Na on the Cu site adjacent to Zn on the Cu site (NaCu–ZnCu) in cuprite Cu2O (charge +1, atom: Na with 2 O at 2.11 to 2.12 Å, part of the defect) was studied in PBEsol ΔSCF on r²SCAN geometries (remark: such values missed their lab check, which had only other elements), where its Na 1s core-level shift with respect to Na_Cu in the 0 charge state equals 0.55 eV.
Within PBEsol (partly with r²SCAN force constants) + T-matrix and Boltzmann transport, Cl on C's site in 4H-SiC (P63mc) (4H polytype, hexagonal (h) C site, charge -1, no free-carrier scattering, 1e20 defects/cm³) (remark: the same calculation in r2SCAN missed its lab check on dopants that give free carriers; the defect's scattering is probably a little low; from a small supercell, whose images affect the defect strongly) is found to have a mean phonon-defect scattering rate τ⁻¹ at 2 THz from the force-constant perturbation VK alone of 0.23 ns⁻¹, a mean phonon-defect scattering rate τ⁻¹ at 3 THz from the force-constant perturbation VK alone of 1.6 ns⁻¹, a mean phonon-defect scattering rate τ⁻¹ at 4 THz from the force-constant perturbation VK alone of 7.8 ns⁻¹, a mean phonon-defect scattering rate τ⁻¹ at 6 THz from the force-constant perturbation VK alone of 120 ns⁻¹, a mean phonon-defect scattering rate τ⁻¹ at 8 THz from the force-constant perturbation VK alone of 160 ns⁻¹ and a mean phonon-defect scattering rate τ⁻¹ at 12 THz from the force-constant perturbation VK alone of 130 ns⁻¹.
The reaction HF(g) → HF(surface, split or whole) on rearranged clean β-Si3N4(0001) + 4.7 adsorbed HF per nm² (1.50 nm² cell) was studied in HSE06//r²SCAN+rVV10 (remark: not checked against measurements; a rebuilt layer, which a real surface needn't reach; its edge-sharing tetrahedra may be unusually reactive), where its mean reaction energy between zero coverage and this coverage equals -3.87 eV and its incremental reaction energy, averaged from 2.7 per nm² up to this coverage equals -3.70 eV.
Within PBEsol, the band of the W-O stretch of O bonded to Hf and W (one mode per cell) at the reacting site after the step HfCl4 → HfCl3* + Cl* on bare monoclinic WO3 (001) slab (1.1 nm² cell) (remark: the product may have lower forms) is found to have an average length of the bonds undergoing the stretching vibration of 1.813 Å.
Se on O's site in monoclinic HfO2 (P21/c) (charge +3, spin 1/2, on the O site with 3 Hf at a mean 2.08 Å, about C1 symmetry, nucleus: O with 4 Hf at 2.12 to 2.39 Å, 3.14 Å from the atom with the most spin) was studied in HSE06 (remark: this charge is never the stable one), where its smallest-magnitude principal value of the ¹⁷O hyperfine tensor equals -2.22 MHz, its ¹⁷O principal hyperfine coupling constant (middle by magnitude) equals -2.28 MHz, its ¹⁷O HFC principal value Aii (greatest in magnitude) equals -15.3 MHz and its core contribution to the ¹⁷O Fermi contact term equals 3.46 MHz.
a SrTiO3-based perovskite alloy with 4 Bi on the Sr sublattice and 4 Sc on the Ti sublattice per 8 formula units (one quasi-random cell, stress-free, space group Cc, pseudocubic axes a ≤ b ≤ c) was studied in PBEsol on r²SCAN+rVV10 geometries (remark: not checked against measurements), where its ⟨Z*aa⟩ of Ti equals 5.79 e, its average Z*bb(Ti) equals 5.51 e, its mean titanium Born dynamical charge along c equals 5.51 e, its ⟨Z*aa⟩ of Sc equals 4.15 e, its average Z*bb(Sc) equals 4.25 e and its mean scandium Born dynamical charge along c equals 4.25 e.
Within LC-ωPBE-D3(BJ)/SMD//B3LYP-D4 with no outer waters, the aqueous conversion of [Cu(C10H13N2O8)(H2O)]²⁻ (distorted tetrahedral, singlet, ligand bound by 1 amine N and 2 carboxyl O, protonated at amine N) to [Cu(C10H13N2O8)]²⁻ (tetrahedral, singlet, ligand bound by 1 amine N and 3 carboxyl O, protonated at amine N) (balanced by liquid water; ligand, in any protonation state: ethylenediaminetetraacetate) (remark: not checked against measurements) is found to have a standard Gibbs free energy change at 25 °C of -6.5 kJ/mol.
Within PBEsol on r²SCAN geometries, an excess Ni atom dissolved in fluorosilicate glass (SiOF) at 7% F (charge +1, mean over cells) (remark: not checked against measurements; the glass is a bond-switching model) is found to have a barrier to diffuse 10 Å from its lowest-energy site of 0.83 eV.
Ag diffusing by the vacancy mechanism in cubic NiSi2 (No. 225) (on Si's site, paired with a vacancy of Si) was studied in optB86b-vdW on r²SCAN geometries (remark: not checked against measurements), where its vacancy–solute binding energy, positive for attraction equals -0.27 eV.
polar orthorhombic (Pca21) Hf0.5Zr0.5O2 with La on 3.12% of the cation sites and H on 1.56% of the anion sites (stress-free, one quasi-random Zr16Hf15LaO63H cell, single domain, axis 1 the long one and 3 along the polarization as counted from fluorite) was studied in HSE06 (remark: not checked against measurements), where its elastic modulus C11 equals 349 GPa, its elastic modulus C22 equals 401 GPa, its elastic modulus C33 equals 392 GPa, its elastic modulus C23 equals 131 GPa, its elastic modulus C13 equals 101 GPa and its elastic modulus C12 equals 136 GPa.
Within RPBE on r²SCAN geometries, Au on C's site in WC (P-6m2) (remark: not checked against measurements) is found to have a solution energy of Au relative to bulk Au and diamond of 9.61 eV.
Within RPBE, Pd diffusion along the Σ11 (113)[1-10] symmetric tilt grain boundary in fcc Cu (remark: the same calculation in r2SCAN missed its lab check) is found to have an energy barrier for migration along [1-10] of the pair formed by Pd on a Cu site and a Cu vacancy of 0.39 eV and an energy barrier for migration along [33-2] of the pair formed by Pd on a Cu site and a Cu vacancy of 0.79 eV.
Within rev-vdW-DF2, the band of the Si-O stretch of OH bonded to Si (mixed with the motion of the slab's own bonds; 3 modes per cell) at the reacting site after the step O-H* + HfBr4 → O-HfBr3* + HBr on α-cristobalite SiO2(101) slab bearing 4.9 single silanols (≡Si-OH) per square nanometer of surface (1.6 nm² cell) (remark: such values missed their lab check in r2SCAN+rVV10; the product may have lower forms) is found to have an ω_harm (intensity-weighted mean) of 944 1/cm.
C on the O site adjacent to H at an interstitial site (C_O–H_i) in β-Ga2O3 (No. 12) (on the O site with 3 Ga neighbours at a mean 1.91 Å, net spin 0 μB at charge +3 and 1 μB at charge +2, in a metastable form at charge +3) was studied in r2SCAN (remark: it has rearranged away from the named sites; one charge is never the lowest (negative U); such values missed their lab check), where its Franck–Condon relaxation energy in charge state +3 after a vertical transition from charge state +2 equals 2.08 eV.
Within r²SCAN+rVV10, HCOOH adsorbed on bare bixbyite In2O3(111) (coverage 0.56 per nm², intact) (remark: at best metastable, as a reacted form is lower in r2SCAN+rVV10; a bond of the surface opens) is found to have a deformation energy of the substrate of 3.50 eV, an adsorbate distortion energy of 3.42 eV, an adsorbate-surface interaction energy E_int at the adsorbed geometry of -8.07 eV, a nonlocal dispersion component of E_ads of -0.24 eV, an adsorption ΔZPE of 0.07 eV and a top harmonic vibrational wavenumber of the adsorbate of 3782 1/cm.
Within HSE06 band edges on the r²SCAN+rVV10 line-up, a shorted capacitor of polar (Pca21) Hf0.5Zr0.5O2 (001) on Ti-ended TiN(111) and under RuAl(110) (8 cation planes thick, ordered alloy, rock-salt TiN and CsCl-type RuAl strained to fit the film, abrupt single-domain model, polarization counted from cubic fluorite, polarized toward the top interface) (remark: this method missed its lab check) is found to have an electron barrier Φe at the interface with negative bound polarization charge of 1.45 eV, an electron Schottky barrier height with polarization pointing toward the interface of 2.26 eV, a hole barrier Φh at the interface with negative bound polarization charge of 4.35 eV and a hole Schottky barrier height with polarization pointing toward the interface of 3.53 eV.
Au on the Al site (AuAl) in alpha-Al2O3 (No. 167) (net spin 1 μB at charge +1 and 2 μB at charge 0) was studied in HISS (remark: such barriers missed their lab check, and real ones can be far lower), where its Marcus barrier height for hole trapping at the defect with charge 0 equals 0.32 eV.
polar orthorhombic (Pca21) HfO2 with Nd on 6.25% of the cation sites and compensating vacancies on 1.56% of the O sites ((111) film at 0% biaxial strain, one quasi-random Hf30Nd2O63 cell, lowest unconstrained path found for polarization reversal in 32 formula units) was studied in HSE06 on r²SCAN+rVV10 geometries (remark: 4f levels left out), where its calculated band-gap energy (at the transition state) equals 5.12 eV.
Within ωB97M-V/SMD//B3LYP-D4, H3PO4/H3O⁺ etching of the Si–O bond of Si(OH)2–O in the cyclic cluster Si(OH)2O(SiH2O)2 modelling strained SiO2, in aqueous solution (3 further explicit waters, etchant at 1 mol/L, its parts already together, associative path) (remark: this method missed its lab check) is found to have an electronic energy change on forming the reactant complex from the isolated reactants of -45.3 kJ/mol, an electronic energy change from the separated reactants to the first transition state (forming the Si-O bond) of -15.8 kJ/mol, an electronic energy change from the separated reactants to the first intermediate (adduct) of -27.5 kJ/mol, a relative electronic energy of TS2 (2 H transfers, separated reactants as zero) of -2.7 kJ/mol, an electronic energy ΔE of intermediate 2 (adduct) referenced to the free reactants of -25.8 kJ/mol and a ΔE_elec of TS3 relative to the reactant asymptote, Si-O bond rupture and 2 H transfers of 5.5 kJ/mol.
Within r2SCAN, an O atom (bonded to 2 Ga and 1 Zn; 3.68 Å from the defect) at an O vacancy (charge 0; the missing O was bonded to 1 In, 1 Ga and 1 Zn; nearest metals Ga at 1.6 Å, Zn at 1.8 Å, In at 2.5 Å, Zn at 3.2 Å and Ga at 3.3 Å) in amorphous In-Ga-Zn oxide (In:Ga:Zn = 1:2:1) (remark: such values missed their lab check; a learned potential made the glass) is found to have a ¹⁷O quadrupole coupling constant (C_Q) of 5.68 MHz and an EFG tensor asymmetry of 0.28.
Within LAK ΔSCF on r²SCAN geometries, the nearest metal to an H on metal at an O vacancy holding one H (charge +1) in amorphous In-Ga-O with In:Ga = 1:1 (remark: not checked against measurements; a learned potential made the glass; without the cell's charged background, about 0.2 eV higher per unit of positive charge; some sites include a lasting rearrangement of the glass) is found to have a mean Ga 2p core-level binding-energy shift over 17 Ga sites (relative to the Ga mean in the defect-free film) of 0.16 eV, a ΔEB(Ga 2p) relative to the Ga average in the defect-free film (minimum of 17 Ga sites) of -0.29 eV, a maximum ΔEB(Ga 2p) over 17 Ga-occupied sites, referenced to the mean for Ga in the defect-free film of 0.83 eV, a mean Ga 2p binding-energy shift of the 10 sites coordinated by 3 O and 1 H, referenced to the mean for Ga in the defect-free film of 0.17 eV and a mean Ga 2p binding-energy shift of the 7 sites coordinated by 4 O and 1 H, referenced to the mean for Ga in the defect-free film of 0.14 eV.
Within r2SCAN, Ar_i diffusion in cubic RhAl (No. 221) (at the highest saddle for diffusion in three dimensions, Ar next to 4 Al and 2 Rh) (remark: rough, from a coarse k-mesh) is found to have a relaxation volume of 30.9 Å³.
Ge on the Ti site (GeTi) in anatase TiO2 (No. 141) (net spin 1 μB at charge +1 and 0 μB at charge 0) was studied in HSE06 (remark: the host itself traps this carrier about as well), where its (+1/0) defect level above the top of the valence band equals 0.63 eV and its (+1/0) defect level below the bottom of the conduction band equals 3.05 eV.
gaseous TeO2F (name: fluorodioxotellurium) was studied in binary-encounter-Bethe (BEB) theory on G0W0 levels//ωB97X-D3(BJ) (remark: not checked against measurements), where its electron energy at the peak of the ionisation cross section equals 92 eV.